With AM05, we obtain for TaSi2C3 (P3m1) (+1% uniaxial strain along [0001]) a volume per atom of 11.7 Å^3/atom.